Simulation summary

MoSi2N4/PtTe2 heterobilayer
functional: HSE06 with r²SCAN's spin-orbit shift
calculated E_g(PtTe2): 0.646 eV
calculated E_g(MoSi2N4): 2.396 eV

Co2FeAl(110) (Fm-3m)/Ta2Se3(10-1) (P21/m)
functional: r²SCAN+rVV10
work of separation: 1.38 J/m2
closest atomic contact across the interface: 2.30 Å
contact potential V_c: 0.27 eV

SiO2(10-10) (P3221)/Pt(111) (Fm-3m)
functional: r²SCAN+rVV10
remark: this method missed its lab check
out-of-plane ε_∞ of the film: 2.43

ML MoSe2 covered by amorphous Ta0.7La0.3O2.2
functional: r²SCAN
remark: a learned potential made the glass; this method failed its lab check
density of the insulating layer: 7.265 g/cm^3
gate dielectric optical permittivity ε_opt: 4.108